When Gd,Sc-codoped t-ZrO2 (P42/nmc) with 3.12% Gd and 3.12% Sc on the cation sublattice and 1.56% of O sites vacant for charge compensation (zero stress, one Zr30GdScO63 special quasirandom structure (SQS)) is calculated with r2SCAN+rVV10 (remark: this method missed its lab check), the mean static permittivity (at fixed strain) is 44.8, the lowest principal static permittivity (at fixed strain) is 19.7, the middle principal static permittivity (at fixed strain) is 54.5 and the highest principal static permittivity (at fixed strain) is 60.0.

When the surface step IrF* + H* → Ir* + HF* on an Ir(211) surface is calculated with harmonic transition-state theory on RPBE//rev-vdW-DF2 (remark: the saddle is only one stage's, and another may be higher; DFT didn't follow the whole path), the log10 of the forward rate constant in s⁻¹ (200 °C, per site at unit coverages) is -2.2, the log10 of the forward rate constant in s⁻¹ (300 °C, per site at unit coverages) is 0.4, the log10 of the forward rate constant in s⁻¹ (400 °C, per site at unit coverages) is 2.2 and the log10 of the backward rate constant in s⁻¹ (300 °C, per site at unit coverages) is 10.8.

We ran PBE0-D3(BJ)//ωB97X-D3(BJ) on the gas-phase electron-impact dissociative ionization TiCl4(NH3) + e⁻ → NH3⁺ + TiCl4 + 2e⁻ (remark: not checked against measurements) and found that its thermochemical threshold energy at 0 K is 10.69 eV.

We ran scalar-relativistic Hartree-Fock on an isolated neutral Cl–Mn atom pair (lowest-lying state found, measured from the free-atom dissociation limit) (remark: not checked against measurements) and found that its interaction energy (0.2 Å apart) is 8150.8 eV, its interaction energy (0.25 Å apart) is 5166.0 eV, its interaction energy (0.3 Å apart) is 3382.1 eV, its interaction energy (0.35 Å apart) is 2304.8 eV, its interaction energy (0.4 Å apart) is 1614.4 eV and its interaction energy (0.45 Å apart) is 1160.2 eV.